Computed values

MoW3Se6Te2, nanosheet by PBE (remark: doubtful: it includes the strain energy of another functional's geometry) => mixing enthalpy ΔH_mix with respect to W2Se3Te and Mo2Se3Te in the same 2D structure -2.408 meV per atom